[LAK on r2SCAN geometries] amorphous InGaZnO4 of low density (4.75 g/cm³), O atom (bonded to 1 In, 1 Ga and 1 Zn; 3.79 Å from the defect) at an O vacancy holding one H (charge +1; as H on metal; the missing O was bonded to 2 Ga and 1 Zn; nearest metals Zn at 2.0 Å, Ga at 2.5 Å, Ga at 3.3 Å, In at 3.6 Å and In at 3.7 Å) (remark: such values missed their lab check; a learned potential made the glass; includes a lasting rearrangement of the glass): ¹⁷O QCC (C_Q) = 3.41 MHz